Calculated properties

Mg4Rh2Bi5 (space group P2/m) was studied in r²SCAN, where its resistivity times mean free path along worst axis equals 30.0 ×10⁻¹⁶ Ω m².

Within r2SCAN+rVV10, PtCr2Te6 (space group P-31m) is found to have a shear modulus of 12.8 GPa, a Young's modulus of 34.6 GPa, a Poisson ratio of 0.35, a density of 7.54 g/cm³, a hydrostatic bulk modulus of 35.1 GPa and a universal anisotropy index of 2.2.

Within r²SCAN, Ti₅Zn₂Al (space group I4/mmm) (remark: metallic, and in good metals electrons carry most of the heat) is found to have a bulk over shear modulus of 1.72, a longitudinal sound speed of 6.27 km/s, a transverse sound speed of 3.59 km/s, a mean sound speed of 3.99 km/s, a Debye temperature of 471 K and a minimum lattice thermal conductivity of 1.2 W/(m K).

Cu5AgAu4 (space group Pmmm) was studied in r²SCAN, where its formation energy equals -0.02 eV/atom.

TiNi (nitinol) (space group Pnma) was studied in r²SCAN, where its states at the Fermi level per eV per atom of its element (Ti 3d) equals 0.69 and its states at the Fermi level per eV per atom of its element (Ni 3d) equals 0.23.

Ni5Nb(PO4)6 (space group R3) was studied in r2SCAN+U, where its electrons per atom (filled shells, Ni 3d) equals 8.1, its band centre from the valence band top (filled shells, Ni 3d) equals -2.58 eV, its electrons per atom (filled shells, Nb 4d) equals 2.5, its band centre from the valence band top (filled shells, Nb 4d) equals -5.10 eV, its electrons per atom (filled shells, P 3p) equals 1.0 and its band centre from the valence band top (filled shells, P 3p) equals -5.24 eV.

Within r2SCAN + spin-orbit coupling, NbVFe₄ (space group F4̄3m) is found to have an orbital moments (spins along a, Nb) of -0.028 μB, an orbital moments (spins along a, V) of -0.067 μB and an orbital moments (spins along a, Fe) of 0.054 μB.

Within r²SCAN, Sr2Sn3O8 (space group P63mc) is found to have a nearest neighbours (Sn–O) of 2.05 Å and a nearest neighbours (Sr–O) of 2.32 Å.